DFT results

Within PBE+D3(BJ), WPtS4 in R3m, No. 160 is found to have a density ρ of 7.811 g/cm³, a mean nearest-neighbour distance of 2.415 Å, a lattice parameter a of 3.254 Å, a c-axis lattice parameter of 35.27 Å and an average of the 6 shortest interatomic distances from the Pt site of 2.414 Å. Within BLYP, ThSn2O6 in P-31m (remark: doubtful: it includes the strain energy of another functional's geometry) is found to have a heat of formation of -2.37 eV atom⁻¹. Within r²SCAN, V4C2AsCl in P-6m2, No. 187 is found to have a V/N of 12.1 Å³/atom. Within r²SCAN, Pd6Ge2Si in P-6, No. 174 (-3.6% equibiaxial strain in (0001), other strain components zero) is found to have a mean nearest-neighbour distance of 2.438 Å, a shortest Si–neighbor distance in the first coordination shell of 2.371 Å and a distance from Si to its farthest first-shell neighbor of 2.550 Å.